DFT results

[HSE12s] TiRu2Al5 (P2/m), on the lattice of TiNi2Al5: computed electronic band gap = 0.00 eV
[HSE12s] ZrMn6GaSn5 (No. 187): computed electronic band gap = 0.00 eV
[HSE06 hybrid DFT] Cu2SnTe3 (Cmc21) (remark: doubtful): computed electronic band gap = 0.30 eV
[HSE06 hybrid DFT] AgCu2PSe4 (No. 111): computed electronic band gap = 1.19 eV
[HISS] Ag6Ge2O7 (No. 4), [001] axis strained by +2%, remaining dimensions unchanged: computed electronic band gap = 1.92 eV
[HSE06 hybrid DFT] AgHg2InSe2S2 (No. 8): computed electronic band gap = 0.67 eV
[r2SCAN meta-GGA] Ti3Pd5 (No. 123), ε_[100] = +2.4%, uniaxial: computed electronic band gap = 0.00 eV
[HSEsol] Sc2InTe (R-3m): computed electronic band gap = 0.00 eV
[r2SCAN meta-GGA] CO2 (No. 136), at 1.5 gigapascals: computed electronic band gap = 7.15 eV
[HSE06 hybrid DFT] Sc4Ag2InAl (No. 166): computed electronic band gap = 0.00 eV
[BEEF-vdW] YTaO4 (No. 36): computed electronic band gap = 3.68 eV; vs measured: YTaO4 (phase not stated): optical gap = 5.2 eV (luminescence excitation spectrum)
[HSE06 hybrid DFT] UCoSb2 (No. 129) (remark: not the ground state): computed electronic band gap = 0.00 eV
[GGA-PBEsol] HfTaNbWSi2 (No. 40): computed electronic band gap = 0.00 eV
[DFT-LDA] Sr2CuSO6 (I4/m) (remark: doubtful: the gap is so narrow that the bands may be crossed or inverted): computed electronic band gap = 0.06 eV
[GW (G₀W₀@r2SCAN)] Cs2LiInCl6 (No. 225): computed electronic band gap = 5.63 eV
[OFR2] Ti2NbVSi4 (No. 47), biaxial ε_∥ = -4.5%, (010) plane: computed electronic band gap = 0.00 eV
[HSE06 hybrid DFT] Bi2O2ClBr, freestanding sheet, biaxial strain ε_∥ = +1%: computed electronic band gap = 3.39 eV
[HSE12s] TiPd2 (I4/mmm), +3% uniaxial strain along [100]: computed electronic band gap = 0.00 eV
[sX-LDA] RbNaPb2Bi2 (P3m1), on the lattice of RbNaPb2Sb2: computed electronic band gap = 0.00 eV
[MS2] Cs2KVBr6 (No. 225), spin-paired calculation: computed electronic band gap = 0.00 eV
[HSE06 hybrid DFT] Sr2Pd4ZnPb3 (No. 115): computed electronic band gap = 0.00 eV
[HSE06 hybrid DFT] BaSr2CaMg4Co4Sn8 (No. 139), in the unit cell of BaSr2CaMg4Co4Ga8: computed electronic band gap = 0.00 eV
[r2SCAN+rVV10] CoRuCuAl2 (No. 99), sheared by +5.4% between the [001] and [100] axes: computed electronic band gap = 0.00 eV
[r2SCAN meta-GGA] VPd3 (P63/mmc), +0.75% biaxial strain in the (0001) plane: computed electronic band gap = 0.00 eV
[HSE06 hybrid DFT] LuHf2NbO8 (No. 119): computed electronic band gap = 4.23 eV
[BEEF-vdW] monoclinic Ag2CO3, ε_[100] = -0.75%, uniaxial: computed electronic band gap = 0.61 eV; vs measured: unstrained Ag2CO3 (monoclinic, P21/m): band gap = 2.5 eV
[DFT-LDA] perovskite-type Mn4C (Pm-3m), +3.6% uniaxial strain along [001]: computed electronic band gap = 0.00 eV
[HSE06 hybrid DFT] AlB2-type NbB2 (No. 191), biaxial ε_∥ = +2.4%, (10-10) plane: computed electronic band gap = 0.00 eV; vs measured: unstrained NbB2 (AlB2 type, P6/mmm): band gap = 0 eV (a metal, no gap)
[r2SCAN meta-GGA] Cs4Rb4ZnHgBi4 (No. 12): computed electronic band gap = 0.71 eV
[vdW-DF3-opt1] Sn3Si5 (No. 25): computed electronic band gap = 0.00 eV
[rVV10] C2H4O2SSe (No. 7), at 6 gigapascals: computed electronic band gap = 2.50 eV
[DD-RSH-CAM] ZrMo2O8 (No. 164), ε_[1-100] = -1%, uniaxial (remark: doubtful: the step to a band edge, which was taken from another method's bands, may not hold here): computed electronic band gap = 6.15 eV